Computed values

Ru occupying Al sites at a symmetric tilt boundary in CsCl-type NiAl (Σ = 5, boundary plane (210), tilt axis [001]), areal solute density 5.45 atoms/nm²; r²SCAN + Landauer transport (remark: this method missed its lab check on pure metals' clean boundaries; may not be converged); specific resistance added to the clean boundary's: 0.508 fΩ m²; specific resistance: 1.33 fΩ m²; mean electron reflection probability: 57.4 %; Landauer conductance per area: 0.4331 ×10¹⁵ S/m²
(211) twin boundary in θ-CuAl$_{2}$ with W at the Cu site, areal solute density 2.71 atoms/nm²; r²SCAN + Landauer transport (remark: this method missed its lab check on pure metals' clean boundaries; may include another fault beside the boundary; may not be converged); specific resistance added to the clean boundary's: 0.295 fΩ m²; specific resistance: 1.21 fΩ m²; mean electron reflection probability: 53.5 %; Landauer conductance per area: 0.4425 ×10¹⁵ S/m²